HSE06 + one-dimensional multiphonon theory run on alpha-Al2O3 [R-3c], gallium incorporated on the aluminum sublattice adjacent to an oxygen-site vacancy, net spin 0 μB at charge 0 and 1 μB at charge -1 (remark: the carrier changes its orbital on the way; from an extrapolated curve; such values missed their lab check badly, and real capture can be far faster) finished: electron capture cross-section σn at 300 K via direct multiphonon emission, defect charge q = 0 before capture = 1.3e-16 cm², electron capture cross-section σn at 150 K via direct multiphonon emission, defect charge q = 0 before capture = 1.4e-16 cm², electron capture cross-section σn at 450 K via direct multiphonon emission, defect charge q = 0 before capture = 1.4e-16 cm², Cn (300 K, direct multiphonon capture, defect charge q = 0 before capture) = 2.5e-09 cm³/s, thermal activation energy of σn near 300 K, electron capture at q = 0 = 0.00 eV